formula; case; theory; remark; result
bond-switch-generated a-SiO₂ of normal density; one NH3 molecule; transition-state theory on PBE0-D3(BJ) on r2SCAN+rVV10 geometries; "not checked against measurements; the glass is a bond-switching model; may hold only below about 10^1 Pa; uncertain by an order of magnitude or more; a real film may be far more permeable; in some cells a lower path may be missing"; log10 of the permeability in mol/(m s Pa) (dilute gas, 25 °C, median over 5 cells) -24.8
amorphous silicon oxycarbide with 9% C and no H (modelled as Si42C10O64); one Xe atom, at one cell's bottleneck, in a ring of 7 Si and 7 O atoms, centred 2.31 Å from the nearest atom of the undisturbed glass, closest contact Xe to O 2.70 Å; transition-state theory on r2SCAN+rVV10; "not checked against measurements; the glass is a bond-switching model; uncertain by an order of magnitude or more; a real film may be far more permeable"; "log10 of the permeability in mol/(m s Pa) (that cell's, dilute gas, 200 °C) -43.1; log10 of the permeability in mol/(m s Pa) (that cell's, dilute gas, 400 °C) -34.6; log10 of the permeability in mol/(m s Pa) (that cell's, dilute gas, 900 °C) -26.1"
Al₃O₃N glass; one He atom, at the bottleneck of one simulation cell, within a ring of 5 Al, 1 N and 4 O, centered 1.67 Å from the nearest atom of the unperturbed glass, shortest contact He···O 1.93 Å; transition-state theory on r2SCAN+rVV10; "not checked against measurements; a learned potential made the glass; uncertain by an order of magnitude or more; a real film may be far more permeable"; "log10 of the permeability in mol/(m s Pa) (that cell's, dilute gas, 25 °C) -47.0; log10 of the permeability in mol/(m s Pa) (that cell's, dilute gas, 200 °C) -34.6; log10 of the permeability in mol/(m s Pa) (that cell's, dilute gas, 400 °C) -28.4"
a-C:H with a hydrogen content of 36 at.% (simulation cell C₉₆H₅₄); one CH4 molecule; transition-state theory on PBE0-D3(BJ) on r2SCAN+rVV10 geometries; "not checked against measurements; the glass is a bond-switching model; uncertain by an order of magnitude or more; a real film may be far more permeable; in some cells a lower path may be missing"; "log10 of the permeability in mol/(m s Pa) (dilute gas, 25 °C, median over 5 cells) -56.8; log10 of the permeability in mol/(m s Pa) (dilute gas, 200 °C, median over 5 cells) -41.5; log10 of the permeability in mol/(m s Pa) (dilute gas, 400 °C, median over 5 cells) -33.6"
methyl-terminated OSG (SiCOH) with Me/Si = 1.0 (Si₂₂C₂₂O₃₃H₆₆ cell); one NH3 molecule, bottleneck of one cell, d(center–nearest atom) = 1.61 Å in the unperturbed host, guest–host d_min = 1.97 Å for H···H; transition-state theory on r2SCAN+rVV10; "not checked against measurements; the glass is a bond-switching model; one of the path's saddles is unconfirmed, so the barrier may be too low; a lower path may be missing; the top is approximate, as no saddle converged; uncertain by an order of magnitude or more; a real film may be far more permeable"; "log10 of the permeability in mol/(m s Pa) (that cell's, dilute gas, 25 °C) -15.6; log10 of the permeability in mol/(m s Pa) (that cell's, dilute gas, 200 °C) -15.3; log10 of the permeability in mol/(m s Pa) (that cell's, dilute gas, 400 °C) -15.1"
organosilicate glass (SiCOH) with two methyl groups to three Si (modelled as Si27C18O45H54); one NH3 molecule; transition-state theory on rev-vdW-DF2 on r2SCAN+rVV10 geometries; "not checked against measurements; the glass is a bond-switching model; uncertain by an order of magnitude or more; a real film may be far more permeable; in some cells a lower path may be missing, or what the saddle joins is unconfirmed, or the barrier is only a lower bound for its path, or the top is approximate, as no saddle converged"; "log10 of the permeability in mol/(m s Pa) (dilute gas, 25 °C, median over 5 cells) -17.0; log10 of the permeability in mol/(m s Pa) (dilute gas, 200 °C, median over 5 cells) -16.2; log10 of the permeability in mol/(m s Pa) (dilute gas, 400 °C, median over 5 cells) -15.7"
PSG with a cation fraction P/(P + Si) of 1/9 (model Si₃₂P₄O₇₄); one He atom; transition-state theory on rev-vdW-DF2 on r2SCAN+rVV10 geometries; "not checked against measurements; the glass is a bond-switching model; uncertain by an order of magnitude or more; a real film may be far more permeable"; "log10 of the permeability in mol/(m s Pa) (dilute gas, 25 °C, median over 5 cells) -17.7; log10 of the permeability in mol/(m s Pa) (dilute gas, 200 °C, median over 5 cells) -16.0; log10 of the permeability in mol/(m s Pa) (dilute gas, 400 °C, median over 5 cells) -15.2; log10 of the permeability in mol/(m s Pa) (dilute gas, 900 °C, median over 5 cells) -14.2"
amorphous TiO2; one H2 molecule, at one cell's bottleneck, in a ring of 5 Ti and 5 O atoms, centred 1.11 Å from the nearest atom of the undisturbed glass, closest contact H to O 1.98 Å; transition-state theory on r2SCAN+rVV10; "not checked against measurements; a learned potential made the glass; for the intact gas, which may also react with the glass; uncertain by an order of magnitude or more; a real film may be far more permeable"; "log10 of the permeability in mol/(m s Pa) (that cell's, dilute gas, 25 °C) -40.0; log10 of the permeability in mol/(m s Pa) (that cell's, dilute gas, 200 °C) -30.2; log10 of the permeability in mol/(m s Pa) (that cell's, dilute gas, 400 °C) -25.3"
organosilicate glass (SiCOH) with 25% of its bridges as Si-CH₂-Si (Si₃₂C₁₆O₄₈H₃₂ model); one He atom; transition-state theory on rev-vdW-DF2 on r2SCAN+rVV10 geometries; "not checked against measurements; the glass is a bond-switching model; uncertain by an order of magnitude or more; a real film may be far more permeable"; "log10 of the permeability in mol/(m s Pa) (dilute gas, 25 °C, median over 5 cells) -16.8; log10 of the permeability in mol/(m s Pa) (dilute gas, 200 °C, median over 5 cells) -15.2; log10 of the permeability in mol/(m s Pa) (dilute gas, 400 °C, median over 5 cells) -14.4"
Nb₂O₅ glass; one Ne atom; transition-state theory on r2SCAN+rVV10; "not checked against measurements; a learned potential made the glass; uncertain by an order of magnitude or more; a real film may be far more permeable; in some cells the top is approximate, as no saddle converged"; "log10 of the permeability in mol/(m s Pa) (dilute gas, 25 °C, median over 5 cells) -27.6; log10 of the permeability in mol/(m s Pa) (dilute gas, 200 °C, median over 5 cells) -22.4; log10 of the permeability in mol/(m s Pa) (dilute gas, 400 °C, median over 5 cells) -19.8"
hydrogenated amorphous SiCN with 39 atomic percent hydrogen (simulated as Si₃₆N₂₂C₂₈H₅₄); one CH4 molecule; transition-state theory on rev-vdW-DF2 on r2SCAN+rVV10 geometries; "not checked against measurements; the glass is a bond-switching model; uncertain by an order of magnitude or more; a real film may be far more permeable; in some cells one of the path's saddles is unconfirmed, so the barrier may be too low"; "log10 of the permeability in mol/(m s Pa) (dilute gas, 25 °C, median over 5 cells) -30.8; log10 of the permeability in mol/(m s Pa) (dilute gas, 200 °C, median over 5 cells) -25.1; log10 of the permeability in mol/(m s Pa) (dilute gas, 400 °C, median over 5 cells) -22.1"
amorphous Si₄₀O₄₀N₁₈C₁₀H₁₄ cell representing SiOCN with 11 at.% H; one H2O molecule; transition-state theory on r2SCAN on r2SCAN+rVV10 geometries; "not checked against measurements; the glass is a bond-switching model; may hold only below about 10^1 Pa; for the intact gas, which may also react with the glass; uncertain by an order of magnitude or more; a real film may be far more permeable; in some cells the top is approximate, as no saddle converged"; log10 of the permeability in mol/(m s Pa) (dilute gas, 25 °C, median over 5 cells) -20.6
Si₃N₄ glass; one Ar atom, diffusion bottleneck in one simulation cell, ring of 6 Si + 6 N, center 1.08 Å from the nearest unperturbed host atom, closest contact d(Ar–Si) = 2.13 Å; transition-state theory on r2SCAN+rVV10; "not checked against measurements; a learned potential made the glass; bonds of the glass change; uncertain by an order of magnitude or more; a real film may be far more permeable"; "log10 of the permeability in mol/(m s Pa) (that cell's, dilute gas, 25 °C) -135.8; log10 of the permeability in mol/(m s Pa) (that cell's, dilute gas, 200 °C) -91.0; log10 of the permeability in mol/(m s Pa) (that cell's, dilute gas, 400 °C) -68.2; log10 of the permeability in mol/(m s Pa) (that cell's, dilute gas, 900 °C) -45.3"
glassy SiO_x at x = 1.75 (Si₄₀O₇₀ structural model); one H2 molecule, passing through a ring of 8 Si and 7 O at one periodic cell's bottleneck, centred 2.58 Å from the nearest atom of the undisturbed structure, closest contact 2.63 Å between H of the gas and O of the glass; transition-state theory on r2SCAN+rVV10; "not checked against measurements; the glass is a bond-switching model; uncertain by an order of magnitude or more; a real film may be far more permeable"; "log10 of the permeability in mol/(m s Pa) (that cell's, dilute gas, 25 °C) -15.1; log10 of the permeability in mol/(m s Pa) (that cell's, dilute gas, 200 °C) -14.0; log10 of the permeability in mol/(m s Pa) (that cell's, dilute gas, 400 °C) -13.4; log10 of the permeability in mol/(m s Pa) (that cell's, dilute gas, 900 °C) -12.7"
amorphous SiO₂ (OH/Si = 1/6, modeled as Si₃₆O₇₅H₆); one NH3 molecule, passing through a ring of 10 Si and 10 O at one periodic cell's bottleneck, centred 2.37 Å from the nearest atom of the undisturbed structure, closest contact 1.88 Å between H of the gas and O of the glass; transition-state theory on r2SCAN+rVV10; "not checked against measurements; the glass is a bond-switching model; a lower path may be missing; uncertain by an order of magnitude or more; a real film may be far more permeable"; "log10 of the permeability in mol/(m s Pa) (that cell's, dilute gas, 200 °C) -18.4; log10 of the permeability in mol/(m s Pa) (that cell's, dilute gas, 400 °C) -17.5"
B- and P-doped silica glass with B:P:Si = 3:2:14 (simulated as Si₂₈B₆P₄O₇₅); one He atom; transition-state theory on r2SCAN+rVV10; "not checked against measurements; the glass is a bond-switching model; uncertain by an order of magnitude or more; a real film may be far more permeable"; "log10 of the permeability in mol/(m s Pa) (dilute gas, 25 °C, median over 5 cells) -16.1; log10 of the permeability in mol/(m s Pa) (dilute gas, 200 °C, median over 5 cells) -14.9; log10 of the permeability in mol/(m s Pa) (dilute gas, 400 °C, median over 5 cells) -14.2; log10 of the permeability in mol/(m s Pa) (dilute gas, 900 °C, median over 5 cells) -13.6"
amorphous ZrO2; one H2 molecule, at one cell's bottleneck, in a ring of 4 Zr and 4 O atoms, centred 0.64 Å from the nearest atom of the undisturbed glass, closest contact H to O 1.90 Å; transition-state theory on r2SCAN+rVV10; "not checked against measurements; a learned potential made the glass; bonds of the glass change; for the intact gas, which may also react with the glass; uncertain by an order of magnitude or more; a real film may be far more permeable"; "log10 of the permeability in mol/(m s Pa) (that cell's, dilute gas, 25 °C) -47.4; log10 of the permeability in mol/(m s Pa) (that cell's, dilute gas, 200 °C) -35.0; log10 of the permeability in mol/(m s Pa) (that cell's, dilute gas, 400 °C) -28.7"
Si₄O₅N₂ glass; one HF molecule, at the bottleneck of one simulation cell, within a ring of 8 Si, 1 N and 7 O, centered 2.34 Å from the nearest atom of the unperturbed glass, shortest contact H···O 1.80 Å; transition-state theory on r2SCAN+rVV10; "not checked against measurements; a learned potential made the glass; may hold only below about 10^3 Pa; for the intact gas, which may also react with the glass; one of the path's saddles is unconfirmed, so the barrier may be too low; the top is approximate, as no saddle converged; uncertain by an order of magnitude or more; a real film may be far more permeable"; log10 of the permeability in mol/(m s Pa) (that cell's, dilute gas, 25 °C) -15.0
Al₂O₃ glass; one H2 molecule, passing through a ring of 5 Al and 5 O at one periodic cell's bottleneck, centred 1.83 Å from the nearest atom of the undisturbed structure, closest contact 1.95 Å between H of the gas and O of the glass; transition-state theory on r2SCAN+rVV10; "not checked against measurements; a learned potential made the glass; uncertain by an order of magnitude or more; a real film may be far more permeable"; "log10 of the permeability in mol/(m s Pa) (that cell's, dilute gas, 25 °C) -48.6; log10 of the permeability in mol/(m s Pa) (that cell's, dilute gas, 200 °C) -35.6; log10 of the permeability in mol/(m s Pa) (that cell's, dilute gas, 400 °C) -29.1"
HfSiO₄ glass; one Ar atom; transition-state theory on PBE0-D3(BJ) on r2SCAN+rVV10 geometries; "not checked against measurements; a learned potential made the glass; uncertain by an order of magnitude or more; a real film may be far more permeable; in some cells the top is approximate, as no saddle converged"; "log10 of the permeability in mol/(m s Pa) (dilute gas, 25 °C, median over 5 cells) -50.2; log10 of the permeability in mol/(m s Pa) (dilute gas, 200 °C, median over 5 cells) -36.9; log10 of the permeability in mol/(m s Pa) (dilute gas, 400 °C, median over 5 cells) -30.1; log10 of the permeability in mol/(m s Pa) (dilute gas, 900 °C, median over 5 cells) -23.3"
hydrogenated amorphous silicon-carbon alloy (a-SiC:H) with 42 at.% H (model composition Si₄₀C₄₄H₆₀); one He atom, in a ring of 14 Si and 14 C atoms at the bottleneck of a single cell, with a closest contact of 1.78 Å (He–H), centered 1.23 Å from the nearest atom in the unperturbed amorphous structure; transition-state theory on r2SCAN+rVV10; "not checked against measurements; the glass is a bond-switching model; uncertain by an order of magnitude or more; a real film may be far more permeable"; "log10 of the permeability in mol/(m s Pa) (that cell's, dilute gas, 25 °C) -24.0; log10 of the permeability in mol/(m s Pa) (that cell's, dilute gas, 200 °C) -20.1; log10 of the permeability in mol/(m s Pa) (that cell's, dilute gas, 400 °C) -18.0"
organosilicate glass (SiCOH) with CH3/Si = 1/3 (Si₃₀C₁₀O₅₅H₃₀ model); one H2O molecule; transition-state theory on r2SCAN+rVV10; "not checked against measurements; the glass is a bond-switching model; may hold only below about 10^4 Pa; uncertain by an order of magnitude or more; a real film may be far more permeable; in some cells one of the path's saddles is unconfirmed, so the barrier may be too low, or a lower path may be missing"; log10 of the permeability in mol/(m s Pa) (dilute gas, 25 °C, median over 5 cells) -15.5
hydrogenated amorphous Si network (H₁₂Si₁₀₈) in which 10% of the atoms are H; one H2 molecule; transition-state theory on PBE0-D3(BJ) on r2SCAN+rVV10 geometries; "not checked against measurements; a learned potential made the glass; for the intact gas, which may also react with the glass; uncertain by an order of magnitude or more; a real film may be far more permeable; in some cells the gas only turns or shifts at the saddle, or the barrier is only a lower bound for its path"; "log10 of the permeability in mol/(m s Pa) (dilute gas, 25 °C, median over 5 cells) -35.4; log10 of the permeability in mol/(m s Pa) (dilute gas, 200 °C, median over 5 cells) -27.0; log10 of the permeability in mol/(m s Pa) (dilute gas, 400 °C, median over 5 cells) -22.8"
amorphous Si₂₈B₂₄N₅₄C₈H₁₀ cell representing SiBCN with 8 at.% H; one CH4 molecule, at the diffusion bottleneck of one model cell, within a ring of 7 silicon, 2 boron and 9 nitrogen atoms, centred 1.58 Å from the nearest atom of the undistorted glass, with a closest contact of 1.57 Å between H and H; transition-state theory on r2SCAN+rVV10; "not checked against measurements; the glass is a bond-switching model; for the intact gas, which may also react with the glass; uncertain by an order of magnitude or more; a real film may be far more permeable"; "log10 of the permeability in mol/(m s Pa) (that cell's, dilute gas, 200 °C) -24.2; log10 of the permeability in mol/(m s Pa) (that cell's, dilute gas, 400 °C) -21.5"